Computed values

C<sub>12</sub>H<sub>11</sub>N<sub>3</sub>O<sub>5</sub> in P2<sub>1</sub>
functional: r²SCAN+rVV10
closest C–C contact distance: 1.37 Å